First-principles data

Within scalar-relativistic r²SCAN, a pair of neutral Cs and Tl atoms in vacuum (lowest-lying state found, unrestricted orbitals) is found to have a net number of unpaired electrons at 1.6 Å of 2, a net number of unpaired electrons at 1.8 Å of 2, a net number of unpaired electrons at 2 Å of 2, a net number of unpaired electrons at 2.2 Å of 2, a net number of unpaired electrons at 2.4 Å of 2 and a net number of unpaired electrons at 2.6 Å of 2.